| compound | system | theory | remark | energy of defect formation with the Fermi level at the gap centre [eV] | ground-state defect charge for EF − EV = Eg/2 [e] |
|---|---|---|---|---|---|
| bixbyite La2O3 | Pt interstitial, with the pure elements as reservoirs | r2SCAN with HSE06 band edges | a lower state may be missing; not checked against measurements | 2.46 | 0.00 |